Calculated properties

vdW-DF2 run on Cl* on clean Ru(10-10), 1.09 adsorbates per nm² finished: closest bonding distance of adsorbate Cl to surface Ru = 2.49 Å